At the DFT-PBE level, hexagonal HfSi [#194] (at 6 GPa) shows a volume strain ε_V of -4.891 %.
At the DFT-PBEsol level, anti-CdI2-type Ti2O [P-3m1] (at 6 GPa) shows a volume strain ε_V of -2.842 %.
According to DFT-PBE, RuNbN2 [P3m1] (at 6 GPa) has a volume strain ε_V of -2.555 %.
At the DFT-r2SCAN level, Ba2BiNbO6 [P4/mmm] (at 5 GPa) shows a volume strain ε_V of -3.522 %.